Crystal  System  Method  Remark  IR band intensity per simulation cell (electric field along the surface normal) [km/mol]
low-cristobalite SiO$_{2}$(101) (single-silanol coverage: 4.9 nm⁻²)  band of the antisymmetric Mo-Cl stretch of Cl bonded to Mo (one mode per cell) at the reacting site after the step O-MoCl4* + H2S → O-MoCl3(SH)* + HCl (earlier: MoCl5 binds at O-H and loses Cl as HCl), 1.6 nm² per periodic cell  DFT (PBEsol)  not checked against measurements; the product may have lower forms; less sure, as it couples to atoms that were held  2.4